DFT results

boron phosphide (F4̄3m, No. 216), germanium on a boron site at a coherent twin boundary (CTB) on (111), rotational twin, +1 charge state, energy zero at its bulk site on the lower-energy side of the polar interface by r2SCAN (VASP) (remark: not checked against measurements; uncertain by about 0.005 eV from the potential step across the fault) → site energy E_site in hexagonal (ABA) stacking at a distance of 1.0 Å from the central plane of the fault in the anion-face direction -0.089 eV, site energy at 1.6 Å from the fault center toward the cation face (cubic stacking) 0.010 eV, site energy at 3.6 Å from the fault center toward the anion face (cubic stacking) 0.003 eV, site energy at 4.3 Å from the fault center toward the cation face (cubic stacking) 0.044 eV, site energy at 6.9 Å from the fault center toward the cation face (cubic stacking) 0.045 eV
subsurface interstitial H under the Al/Rh-terminated RhAl(110) surface, 1.3 H atoms/nm², most stable site up to 2.15 Å deep by r2SCAN+rVV10 on rescaled rev-vdW-DF2 geometries (remark: the same calculation in rev-vdW-DF2 missed its lab check on pure metals) → dissociative absorption energy of gaseous H₂ per H atom (negative for exothermic uptake) 0.74 eV, relative energy vs. surface H 1.30 eV
Si₂H₆* → 2 SiH₃* on Ni/Si-terminated NiSi(111) by optB88-vdW//rev-vdW-DF2 (remark: not checked against measurements) → reaction energy at infinite separation of the adsorbed species -1.60 eV
the aqueous cleavage of the Si-N bond of Si(OH)-NH at a corner of the cage Si4(NH)6, whose other corners bear H (a cluster model of silicon nitride) by OH⁻, 3 further explicit waters, etchant at 1 mol/L, associative path by PBE0-D3(BJ)/SMD//B3LYP-D4 (remark: this method missed its lab check) → relative Gibbs energy of the pre-reactive complex (25 °C, separated reactants as zero) -13.9 kJ mol⁻¹, G_rel of the Si–O bond-forming, H-transfer transition state TS1 (25 °C, zero at separated reactants) 49.6 kJ mol⁻¹, free energy of the adduct intermediate relative to the isolated reactants at 25 °C 22.2 kJ mol⁻¹, relative Gibbs energy of TS2 at 25 °C (Si-N cleavage and 2 H transfers, separated reactants set to zero) 30.8 kJ mol⁻¹, relative Gibbs energy of the post-reaction complex (25 °C, separated reactants as zero) -97.5 kJ mol⁻¹